With HSE06-D3(BJ) on r2SCAN+rVV10 geometries, we obtain for free-standing monolayer h-BN with a single B vacancy whose 3 rim atoms are replaced by O (in a periodic sheet of 71 atoms) a calculated gap between the filled and empty levels at Γ of 5.75 eV.
With r2SCAN+rVV10, we obtain for one H atom on freestanding h-BN monolayer with a 4-atom nanopore (one B and its 3 nearest neighbours missing) (where it lands) (remark: bonds of the sheet break open) a calculated gap between the filled and empty levels at Γ (in a periodic sheet of 68 atoms) of 2.10 eV.